Simulation summary

trigonal silicon dioxide [P3121, #152], α-quartz structure, in compression along [10-10], other stresses relaxed by r²SCAN -> bond distance r_Si–O (bond stretched most by the load, compressive strain 10%) 1.618 Å, bond distance r_Si–O (bond stretched most by the load, compressive strain 12%) 1.619 Å, bond distance r_Si–O (bond stretched most by the load, compressive strain 14%) 1.619 Å, bond distance r_Si–O (bond stretched most by the load, compressive strain 16%) 1.619 Å, bond distance r_Si–O (bond stretched most by the load, compressive strain 18%) 1.620 Å, bond distance r_Si–O (bond stretched most by the load, compressive strain 20%) 1.622 Å